Relaxed structures from a DFT study of In on Hf's site near the interface of amorphous HfO2 on amorphous In3GaZn2O8

They can include metastable forms and reference structures, such as a clean host or a free molecule. Learned potentials proposed many of the starting structures, and made any amorphous part.

A periodic cell (Ga10Hf39In31O160Zn20, charge +1), relaxed in r2SCAN:
260
Lattice="11 0 0 0 11 0 0 0 26.6804" pbc="T T T"
O 7.904 1.117 0.083
O 4.335 5.74 0.342
In 1.702 9.251 0.268
O 4.921 0.11 0.59
Ga 0.847 4.101 0.746
O 3.439 8.263 0.739
O 10.498 5.402 0.927
In 9.664 1.87 0.982
Zn 4.98 1.965 1.09
O 0.381 7.799 1.157
O 7.018 5.328 1.424
Zn 6.915 7.408 1.477
O 7.378 9.641 1.544
O 8.842 7.359 1.643
In 9.61 9.412 1.78
O 0.579 2.627 1.923
In 4.87 9.506 1.923
O 0.694 10.239 1.911
Zn 7.169 0.507 2.011
In 1.89 0.961 1.967
O 1.931 5.069 1.995
In 3.648 6.527 2.115
O 3.533 2.193 2.447
Zn 5.91 4.155 2.42
In 8.883 5.258 2.362
Ga 0.722 6.467 2.428
O 9.188 0.411 2.477
O 6.389 2.302 2.525
O 9.13 3.201 2.809
O 5.372 7.622 2.796
O 3.13 10.419 2.941
Zn 3.01 3.832 3.315
O 2.104 7.344 3.325
O 4.599 5.029 3.475
O 5.806 10.762 3.472
O 10.496 5.921 3.685
In 1.531 9.263 3.701
Zn 4.248 0.867 3.811
O 10.256 9.103 3.888
Zn 7.703 2.392 3.968
In 10.991 3.391 3.997
O 0.668 1.29 4.267
O 7.875 5.628 4.262
In 9.926 0.135 4.505
In 5.76 6.584 4.672
In 9.226 7.397 4.661
O 1.844 3.964 4.814
O 7.267 8.095 4.922
O 7.999 0.705 4.979
In 6.631 9.973 5.263
O 3.495 1.373 5.466
O 7.062 3.097 5.71
O 9.804 3.67 5.668
O 3.841 6.925 5.687
O 1.843 9.335 5.76
Ga 8.113 4.645 5.857
In 1.534 1.154 6.216
In 2.617 5.285 6.218
O 4.732 9.742 6.279
O 6.285 5.483 6.382
O 10.643 0.048 6.52
O 9.91 7.927 6.548
Ga 3.351 8.496 6.509
Ga 4.258 0.438 6.872
Zn 5.513 3.603 6.862
In 7.636 1.416 6.997
Zn 0.309 9.183 6.969
O 7.403 10.353 7.196
O 5.554 1.61 7.411
O 3.843 4.239 7.498
O 8.802 5.316 7.463
O 1.038 5.529 7.5
In 10.585 3.982 7.682
O 2.741 0.317 7.887
O 0.86 2.26 7.919
Ga 9.149 7.057 7.936
O 9.091 2.33 8.104
Zn 6.378 6.064 8.189
O 2.847 8.101 8.248
In 10.341 0.588 8.569
O 6.334 4.085 8.807
O 7.542 7.555 8.753
O 0.508 9.764 8.857
Zn 1.476 6.739 8.986
In 7.025 9.669 9.089
Zn 2.147 1.933 9.339
O 10.419 7.024 9.279
Zn 5.412 1.306 9.421
In 2.656 9.799 9.501
In 4.321 4.465 9.569
O 4.969 10.377 9.592
O 7.284 1.2 9.686
O 9.058 10.035 9.721
In 8.02 3.368 9.755
O 10.055 4.247 9.801
O 5.283 6.431 9.834
O 3.989 2.445 9.883
O 2.653 5.646 10.235
Ga 10.518 8.807 10.248
O 10.449 1.193 10.539
O 2.317 0.453 10.721
O 1.337 8.004 10.694
Ga 9.814 5.915 10.782
In 7.02 7.068 11.018
In 3.77 7.189 11.12
In 8.526 0.561 11.243
O 1.658 2.948 11.199
O 8.019 5.264 11.174
O 6.656 9.103 11.168
O 9.181 7.672 11.329
In 10.606 3.04 11.592
O 3.541 9.154 11.591
Ga 5.15 10.125 11.569
O 8.496 2.689 11.76
Zn 0.795 0.402 11.866
In 3.575 1.924 11.929
O 4.068 4.076 12.086
In 2.038 4.781 12.114
O 10.841 9.698 12.075
O 5.441 0.891 12.225
O 10.88 5.238 12.178
O 5.407 6.763 12.546
In 1.358 8.335 12.782
Zn 8.055 4.208 12.905
In 9.156 8.796 13.106
O 8.105 10.707 13.054
O 10.801 1.501 13.159
O 2.603 6.585 13.177
Ga 4.995 5.101 13.267
O 2.582 0.963 13.531
O 5.218 9.855 13.668
O 6.404 4.085 13.8
O 10.722 7.495 13.872
O 1.224 3.903 13.957
Zn 5.886 8.048 13.991
O 7.738 7.688 14.051
Hf 6.363 0.426 14.228
Zn 3.388 10.354 14.332
O 9.216 4.564 14.41
Hf 10.983 5.578 14.384
Zn 9.763 0.688 14.659
Hf 1.194 2.002 14.696
O 2.249 8.763 14.668
O 4.323 5.293 15.002
O 5.194 1.926 15.088
O 8.075 0.422 15.412
Hf 3.146 6.991 15.351
O 0.482 10.94 15.375
O 10.409 2.402 15.644
Zn 8.297 6.72 15.564
O 4.908 7.974 15.669
Hf 5.815 3.893 15.777
O 1.493 5.908 15.826
O 2.458 2.365 16.222
O 5.849 10.76 16.173
O 9.998 5.946 16.258
O 3.114 10.721 16.275
O 7.478 2.797 16.384
Hf 9.246 3.862 16.439
O 6.972 5.439 16.375
Hf 1.369 9.732 16.677
Hf 4.347 1.194 16.855
O 7.653 7.944 17.037
Hf 5.822 8.935 17.2
Hf 7.8 0.916 17.334
O 4.644 3.4 17.344
O 2.509 7.829 17.274
O 10.812 8.29 17.37
O 0.153 4.092 17.569
Hf 0.666 6.42 17.657
O 9.495 10.69 17.667
Hf 2.044 3.314 17.913
O 9.262 2.091 18.228
O 8.64 4.651 18.225
O 5.955 1.27 18.32
Hf 7.079 6.037 18.34
Hf 9.055 8.809 18.335
O 5.325 7.385 18.427
O 4.501 9.899 18.515
O 7.236 10.024 18.51
O 1.304 10.668 18.471
O 3.373 1.864 18.675
O 2.196 5.183 18.705
O 0.911 2.137 19.123
Hf 10.504 0.561 19.235
O 6 4.803 19.323
Hf 10.082 3.674 19.438
Hf 3.616 8.148 19.381
Hf 5.249 2.988 19.452
O 10.7 5.862 19.49
O 8.366 7.182 19.475
O 1.506 7.716 19.736
O 10.027 9.48 19.997
Hf 5.911 10.691 20.035
Hf 2.517 0.672 20.105
O 6.844 2.446 20.512
Hf 1.548 5.774 20.643
O 3.64 6.556 20.637
O 4.538 1.034 20.73
O 9.841 1.938 20.696
O 8.739 4.488 20.736
O 2.734 9.706 20.736
O 5.095 9.03 20.909
O 0.649 0.179 21.01
O 0.509 3.986 21.038
O 4.293 3.68 21.133
Hf 9.316 6.339 21.137
Hf 0.718 9.069 21.2
O 7.365 10.657 21.352
O 2.315 1.914 21.732
O 0.125 6.972 21.874
Hf 7.52 3.469 22.017
Hf 0.323 2.133 22.095
O 8.06 7.611 22.063
Hf 4.412 5.487 22.215
O 6.428 5.19 22.376
O 2.277 5.635 22.538
Hf 3.926 9.136 22.605
Hf 8.231 9.529 22.643
Hf 4.175 2.143 22.664
O 1.984 8.562 22.824
O 10.25 9.385 22.803
O 4.227 0.036 23.128
O 8.88 5.375 23.082
O 6.228 2.337 23.272
O 8.957 2.609 23.268
O 4.783 7.349 23.26
O 4.058 4.046 23.621
O 0.628 0.67 23.733
O 0.484 3.253 23.813
Hf 7.267 6.59 23.782
Hf 1.366 6.867 23.828
O 7.224 8.635 24.175
O 8.652 10.951 24.206
Hf 9.759 4.191 24.518
O 3.241 1.844 24.578
Hf 7.545 1.68 24.728
Hf 10.514 10.255 24.693
O 10.938 5.912 24.903
O 3.777 9.198 24.865
O 6.132 0.23 25.012
O 5.761 5.799 24.991
O 2.804 6.283 25.065
O 0.608 8.494 25.238
Hf 4.135 0.124 25.287
Hf 1.188 1.898 25.277
O 8.057 3.544 25.442
O 8.393 6.33 25.498
Hf 3.865 4.32 25.593
Hf 4.49 7.375 25.595
In 7.294 9.777 26.034
O 10.816 0.599 26.199
O 10.626 3.154 26.197
O 9.359 9.14 26.247
O 2.196 3.495 26.316
Zn 6.796 4.721 26.287
Hf 10.042 7.111 26.348
O 5.321 3.202 26.376
O 2.34 0.306 26.49
O 5.977 8.22 26.661

A periodic cell (Ga10Hf39In31O160Zn20, net moment 1 μB), relaxed in r2SCAN:
260
Lattice="11 0 0 0 11 0 0 0 26.6804" pbc="T T T"
O 5.971 8.251 0.009
O 7.884 1.078 0.095
O 4.339 5.739 0.34
In 1.698 9.255 0.261
O 4.938 0.103 0.587
Ga 0.843 4.096 0.749
O 3.426 8.254 0.733
O 10.498 5.405 0.925
In 9.652 1.861 0.975
Zn 4.984 1.962 1.087
O 0.368 7.805 1.156
O 7.012 5.322 1.428
Zn 6.904 7.39 1.486
O 8.831 7.355 1.63
O 7.402 9.626 1.566
In 9.636 9.394 1.78
O 0.577 2.622 1.924
In 4.844 9.499 1.914
O 0.698 10.237 1.911
Zn 7.161 0.5 2.03
In 1.888 0.961 1.977
O 1.928 5.066 1.994
In 3.644 6.516 2.114
O 3.535 2.193 2.444
Zn 5.917 4.151 2.445
In 8.883 5.253 2.361
Ga 0.719 6.467 2.422
O 9.178 0.391 2.469
O 6.39 2.298 2.523
O 9.128 3.191 2.789
O 5.361 7.622 2.792
O 3.13 10.417 2.946
Zn 3.01 3.827 3.323
O 2.102 7.347 3.31
O 5.813 10.753 3.449
O 4.593 5.029 3.473
O 10.494 5.924 3.679
In 1.532 9.262 3.708
Zn 4.258 0.867 3.808
O 10.26 9.092 3.887
Zn 7.711 2.405 3.974
In 10.984 3.381 4.001
O 7.874 5.623 4.248
O 0.664 1.274 4.261
In 9.92 0.122 4.509
In 5.752 6.589 4.68
In 9.223 7.386 4.668
O 1.838 3.956 4.812
O 7.269 8.105 4.875
O 7.994 0.7 4.966
In 6.634 9.971 5.264
O 3.49 1.354 5.46
O 7.042 3.096 5.694
O 9.785 3.664 5.653
O 3.824 6.919 5.68
O 1.836 9.32 5.763
Ga 8.082 4.647 5.861
In 1.53 1.146 6.22
In 2.601 5.276 6.234
O 4.729 9.73 6.262
O 6.3 5.51 6.375
O 10.64 0.038 6.515
Ga 3.347 8.486 6.514
O 9.891 7.932 6.553
Ga 4.251 0.423 6.873
Zn 5.491 3.597 6.874
In 7.615 1.422 6.987
Zn 0.303 9.172 6.976
O 7.413 10.348 7.189
O 5.546 1.585 7.411
O 3.82 4.241 7.509
O 8.804 5.311 7.458
O 1.005 5.538 7.483
In 10.573 3.978 7.674
O 2.731 0.299 7.878
O 0.851 2.254 7.913
Ga 9.139 7.05 7.942
O 9.076 2.327 8.089
Zn 6.359 6.061 8.186
O 2.846 8.099 8.252
In 10.317 0.58 8.562
O 6.328 4.079 8.806
O 7.532 7.553 8.752
O 0.496 9.761 8.856
Zn 1.47 6.732 8.978
In 7.017 9.668 9.085
Zn 2.128 1.941 9.348
O 10.41 7.022 9.285
Zn 5.402 1.301 9.42
In 2.64 9.798 9.51
In 4.31 4.46 9.569
O 4.96 10.371 9.589
O 7.276 1.193 9.687
O 9.048 10.024 9.719
In 8.013 3.358 9.755
O 10.046 4.238 9.801
O 5.271 6.429 9.833
O 3.979 2.44 9.884
O 2.645 5.648 10.234
Ga 10.509 8.797 10.252
O 10.427 1.196 10.52
O 2.309 0.453 10.727
O 1.34 8.017 10.699
Ga 9.802 5.905 10.781
In 7.011 7.063 11.01
In 3.757 7.194 11.114
In 8.519 0.555 11.242
O 1.65 2.958 11.187
O 8.006 5.255 11.167
O 6.644 9.094 11.163
O 9.166 7.659 11.334
In 10.601 3.026 11.594
O 3.541 9.156 11.603
Ga 5.148 10.125 11.566
Zn 0.765 0.383 11.845
O 8.488 2.683 11.765
In 3.559 1.916 11.929
O 4.06 4.075 12.083
In 2.029 4.786 12.108
O 10.81 9.688 12.071
O 5.435 0.888 12.224
O 10.869 5.237 12.179
O 5.397 6.764 12.544
In 1.353 8.348 12.784
Zn 8.055 4.208 12.903
O 8.075 10.696 13.041
In 9.139 8.794 13.105
O 10.82 1.503 13.154
O 2.592 6.589 13.184
Ga 4.986 5.1 13.262
O 2.61 0.988 13.565
O 5.216 9.853 13.677
O 6.4 4.091 13.795
O 10.72 7.504 13.875
O 1.231 3.924 13.959
Zn 5.878 8.045 13.989
O 7.73 7.69 14.064
Hf 6.367 0.421 14.221
Zn 3.387 10.366 14.337
O 9.205 4.589 14.411
Hf 10.981 5.589 14.381
Zn 9.784 0.711 14.678
Hf 1.187 2.026 14.693
O 2.25 8.767 14.674
O 4.319 5.293 14.999
O 5.203 1.927 15.091
Hf 3.145 6.989 15.349
O 8.085 0.431 15.4
O 0.488 10.937 15.38
Zn 8.294 6.708 15.566
O 10.435 2.418 15.666
O 4.906 7.973 15.674
Hf 5.822 3.893 15.771
O 1.495 5.912 15.833
O 2.467 2.374 16.229
O 5.862 10.763 16.18
O 10.007 5.951 16.259
O 3.122 10.719 16.29
O 7.488 2.801 16.377
Hf 9.261 3.86 16.432
O 6.955 5.448 16.38
Hf 1.371 9.736 16.673
Hf 4.349 1.203 16.851
O 7.655 7.943 17.042
Hf 5.825 8.934 17.203
Hf 7.801 0.915 17.325
O 4.664 3.403 17.347
O 2.517 7.827 17.288
O 10.814 8.288 17.375
O 0.148 4.107 17.592
Hf 0.659 6.416 17.66
O 9.496 10.684 17.662
Hf 2.032 3.313 17.915
O 8.634 4.644 18.218
O 5.956 1.274 18.321
O 9.25 2.078 18.252
Hf 7.086 6.019 18.348
Hf 9.054 8.806 18.334
O 5.321 7.389 18.43
O 4.503 9.902 18.524
O 7.238 10.025 18.517
O 1.301 10.669 18.476
O 3.372 1.875 18.68
O 2.198 5.181 18.715
O 0.904 2.134 19.129
Hf 10.496 0.561 19.235
O 5.987 4.816 19.348
Hf 5.25 2.998 19.448
Hf 10.06 3.674 19.436
Hf 3.61 8.148 19.366
O 10.694 5.868 19.504
O 8.364 7.183 19.481
O 1.497 7.718 19.742
O 10.023 9.481 20.001
Hf 5.914 10.701 20.035
Hf 2.514 0.671 20.098
O 6.835 2.436 20.517
Hf 1.542 5.775 20.641
O 3.634 6.57 20.643
O 4.53 1.033 20.733
O 9.835 1.938 20.71
O 8.729 4.495 20.741
O 2.733 9.704 20.736
O 5.102 9.041 20.919
O 0.648 0.18 21.012
O 0.5 3.988 21.042
O 4.287 3.68 21.136
Hf 9.316 6.342 21.136
Hf 0.716 9.071 21.197
O 7.364 10.663 21.361
O 2.312 1.917 21.729
O 0.121 6.976 21.885
Hf 7.511 3.467 22.009
Hf 0.325 2.138 22.088
O 8.055 7.612 22.067
Hf 4.409 5.489 22.205
O 6.423 5.189 22.383
O 2.275 5.633 22.538
Hf 3.926 9.137 22.598
Hf 8.222 9.529 22.648
Hf 4.167 2.144 22.659
O 1.981 8.565 22.827
O 10.24 9.389 22.805
O 4.211 0.037 23.128
O 8.878 5.376 23.089
O 6.218 2.345 23.278
O 8.934 2.614 23.28
O 4.782 7.349 23.264
O 4.055 4.053 23.622
O 0.626 0.669 23.735
O 0.468 3.25 23.816
Hf 7.267 6.588 23.781
Hf 1.364 6.869 23.823
O 7.221 8.63 24.189
O 8.646 10.955 24.212
Hf 9.748 4.191 24.526
O 3.234 1.848 24.577
Hf 7.53 1.685 24.724
Hf 10.508 10.257 24.689
O 10.94 5.91 24.903
O 3.78 9.2 24.87
O 6.125 0.229 24.991
O 5.768 5.807 25.001
O 2.808 6.295 25.065
O 0.601 8.495 25.236
Hf 4.135 0.128 25.285
Hf 1.183 1.896 25.278
O 8.062 3.528 25.477
O 8.394 6.314 25.499
Hf 3.863 4.321 25.592
Hf 4.493 7.377 25.595
In 7.293 9.798 26.034
O 10.809 0.597 26.199
O 10.624 3.151 26.202
O 9.352 9.138 26.245
O 2.191 3.501 26.311
Zn 6.786 4.711 26.294
Hf 10.037 7.108 26.341
O 5.317 3.19 26.36
O 2.341 0.309 26.493

A periodic cell (Ga10Hf39In31O160Zn20, charge +1), relaxed in HSE06:
260
Lattice="11 0 0 0 11 0 0 0 26.6804" pbc="T T T"
In 1.825 9.206 0.243
O 4.427 5.808 0.292
O 5.137 10.988 0.547
Ga 0.884 4.076 0.715
O 3.661 8.327 0.67
O 10.565 5.397 0.919
In 9.736 1.827 0.97
O 0.488 7.763 1.08
Zn 5.163 1.831 1.163
O 7.12 5.263 1.413
Zn 7.013 7.376 1.551
O 8.94 7.361 1.575
O 7.293 9.599 1.742
In 9.702 9.377 1.778
In 1.974 0.923 1.865
O 0.671 2.571 1.872
O 2.002 5.059 1.933
O 0.772 10.185 1.879
In 3.718 6.526 2.049
In 4.904 9.552 2.082
O 9.275 0.358 2.432
Zn 5.995 4.098 2.428
In 8.978 5.251 2.354
Ga 0.791 6.447 2.382
O 3.613 2.133 2.451
O 6.53 2.246 2.557
Zn 7.286 0.328 2.744
O 5.434 7.598 2.737
O 9.266 3.194 2.773
O 3.14 10.418 2.944
Zn 3.069 3.827 3.236
O 2.188 7.373 3.207
O 4.66 5.029 3.405
O 10.552 5.987 3.653
In 1.563 9.242 3.696
O 5.697 10.692 3.752
Zn 4.16 0.877 3.923
O 10.291 9.084 3.879
Zn 7.86 2.533 3.994
In 0.062 3.339 4.024
O 7.935 5.605 4.228
O 0.668 1.28 4.332
In 9.974 0.097 4.522
O 1.898 4.004 4.728
In 5.758 6.54 4.66
In 9.253 7.377 4.666
O 8.022 0.653 4.869
O 7.275 8.056 4.879
In 6.601 9.851 5.446
O 3.444 1.305 5.591
O 9.806 3.66 5.631
O 7.08 3.09 5.687
O 3.827 6.89 5.676
O 1.84 9.271 5.748
Ga 8.098 4.66 5.867
In 2.603 5.239 6.231
In 1.505 1.077 6.294
O 6.327 5.496 6.349
O 4.728 9.665 6.44
Ga 3.329 8.433 6.545
O 10.63 10.994 6.537
O 9.887 7.898 6.552
In 7.627 1.416 6.912
Zn 5.511 3.567 6.899
Ga 4.241 0.377 6.986
Zn 0.306 9.136 6.984
O 7.497 10.361 7.226
O 5.579 1.542 7.409
O 3.841 4.251 7.503
O 8.816 5.289 7.461
O 1.007 5.473 7.476
In 10.563 3.938 7.672
O 0.828 2.217 7.936
Ga 9.132 7.026 7.944
O 2.705 0.242 7.957
O 9.06 2.284 8.06
Zn 6.346 6.037 8.17
O 2.775 8.069 8.262
In 10.265 0.546 8.579
O 7.518 7.55 8.73
O 6.325 4.063 8.813
O 0.441 9.736 8.868
Zn 1.444 6.679 8.977
In 7.032 9.665 9.117
O 10.388 6.995 9.294
Zn 5.438 1.324 9.442
Zn 2.112 1.895 9.374
In 2.564 9.743 9.55
In 4.292 4.44 9.556
O 5.044 10.386 9.58
O 7.299 1.235 9.758
In 8.01 3.333 9.752
O 10.016 4.21 9.789
O 5.251 6.402 9.817
O 9.021 10.026 9.766
O 3.973 2.428 9.888
O 2.638 5.628 10.247
Ga 10.472 8.775 10.266
O 10.41 1.183 10.521
O 1.3 8.019 10.711
O 2.299 0.416 10.757
Ga 9.773 5.878 10.778
In 6.983 7.039 10.969
In 3.753 7.157 11.117
O 1.635 2.937 11.19
O 7.982 5.248 11.161
O 6.658 9.063 11.2
In 8.522 0.572 11.288
O 9.137 7.635 11.332
O 3.567 9.122 11.504
Ga 5.154 10.114 11.541
In 10.596 3.013 11.576
O 8.504 2.697 11.779
Zn 0.737 0.359 11.851
In 3.54 1.894 11.928
O 4.031 4.047 12.095
In 2.015 4.758 12.106
O 10.763 9.669 12.083
O 5.41 0.877 12.237
O 10.856 5.214 12.16
O 5.39 6.728 12.529
In 1.281 8.3 12.774
Zn 8.019 4.196 12.906
O 10.786 1.488 13.149
In 9.092 8.776 13.087
O 8.095 10.738 13.107
O 2.575 6.58 13.156
Ga 4.955 5.079 13.259
O 2.578 0.984 13.562
O 5.177 9.842 13.63
O 6.372 4.098 13.821
O 1.202 3.908 13.94
O 10.669 7.473 13.852
Zn 5.842 8.036 13.948
Hf 6.326 0.401 14.23
O 7.703 7.8 14.168
Zn 3.35 10.343 14.303
O 9.164 4.596 14.418
Hf 10.944 5.563 14.358
O 2.194 8.769 14.622
Zn 9.703 0.714 14.657
Hf 1.136 2.013 14.671
O 4.273 5.285 14.984
O 5.202 1.937 15.107
Hf 3.094 6.991 15.301
O 0.381 10.925 15.422
O 8.028 0.437 15.499
O 10.402 2.446 15.639
Zn 8.27 6.724 15.598
O 4.856 7.951 15.636
Hf 5.777 3.922 15.778
O 1.465 5.9 15.799
O 5.728 10.711 16.108
O 2.434 2.364 16.195
O 9.995 5.977 16.231
O 3.043 10.72 16.258
O 7.446 2.851 16.43
Hf 9.245 3.878 16.437
O 6.888 5.479 16.387
Hf 1.329 9.74 16.672
Hf 4.28 1.192 16.801
O 7.652 7.914 17.135
O 2.392 7.845 17.216
Hf 5.787 8.92 17.152
O 4.541 3.453 17.336
Hf 7.786 0.99 17.377
O 10.703 8.325 17.498
O 0.172 4.198 17.575
Hf 0.625 6.449 17.619
Hf 2.116 3.41 17.841
O 9.412 10.71 17.956
O 9.311 2.22 18.137
O 8.637 4.753 18.2
O 5.904 1.275 18.258
Hf 7.022 6.023 18.365
O 5.251 7.379 18.375
O 7.15 10.015 18.439
Hf 8.954 8.781 18.464
O 4.466 9.884 18.477
O 1.27 10.726 18.455
O 3.353 1.881 18.647
O 2.176 5.268 18.694
Hf 10.577 0.82 19.126
O 0.966 2.274 19.076
O 5.905 4.818 19.325
Hf 5.211 2.99 19.411
Hf 10.088 3.844 19.412
Hf 3.634 8.147 19.386
O 10.672 5.988 19.527
O 8.145 7.211 19.625
O 1.553 7.768 19.774
Hf 5.865 10.693 19.955
Hf 2.492 0.709 20.084
O 6.885 2.489 20.364
O 9.785 9.03 20.435
O 9.832 2.078 20.624
Hf 1.556 5.815 20.645
O 3.656 6.557 20.643
O 4.53 1.057 20.686
O 8.74 4.652 20.706
O 2.762 9.784 20.759
O 0.52 0.176 20.896
O 5.115 9.022 20.856
O 0.513 4.046 21.02
O 4.275 3.652 21.117
O 7.458 10.722 21.11
Hf 9.31 6.497 21.178
Hf 0.811 9.068 21.241
O 2.273 1.874 21.733
Hf 7.582 3.459 21.872
O 0.183 6.965 21.923
Hf 0.267 2.207 22.096
Hf 4.421 5.448 22.192
Hf 8.656 9.642 22.156
O 6.471 5.141 22.359
O 2.316 5.614 22.532
O 8.055 7.787 22.454
Hf 4.18 2.123 22.627
Hf 4.001 9.119 22.58
O 2.092 8.516 22.794
O 10.545 9.391 22.869
O 8.95 5.418 23.033
O 4.301 0.023 23.096
O 6.284 2.293 23.098
O 9.071 2.608 23.121
O 4.843 7.302 23.191
O 4.098 3.995 23.617
O 0.537 0.751 23.705
O 0.515 3.32 23.796
Hf 7.277 6.4 23.834
Hf 1.41 6.861 23.815
O 8.68 10.823 23.893
Hf 7.654 1.628 24.474
O 3.249 1.778 24.533
Hf 9.784 4.247 24.514
Hf 10.484 10.262 24.73
O 3.848 9.188 24.805
O 6.213 0.245 24.935
O 0.002 5.931 24.923
O 6.581 8.184 24.921
O 5.756 5.638 24.978
O 2.906 6.331 25.015
Hf 4.215 0.106 25.241
Hf 1.221 1.92 25.216
O 7.992 3.537 25.185
O 0.622 8.528 25.249
O 8.493 6.173 25.479
Hf 4.597 7.375 25.493
Hf 3.939 4.339 25.595
O 10.957 0.588 26.201
O 10.61 3.155 26.17
O 2.212 3.533 26.234
O 9.294 9.202 26.241
Zn 6.83 4.561 26.32
Hf 10.072 7.133 26.35
O 6.388 8.193 26.366
In 7.277 10.235 26.441
O 2.484 0.258 26.5
O 8.159 1.153 26.453
O 5.28 3.187 26.504
